{"formula": "BaCl2", "sg": "P-62m", "xc": "LAK", "hole effective mass mh* harmonically averaged over directions [m0]": 1.204}
{"formula": "rock-salt hafnium mononitride", "case": "uniaxial [001] strain of -1%", "xc": "PBE", "DOS within ~0.2 eV of EF [states/eV per atom]": 0.306, "average Fermi velocity [10⁵ m/s]": 10.76, "ΔE vs. the undeformed cell [meV/atom]": 2.213, "uniaxial normal stress (compression negative) [GPa]": -5.870}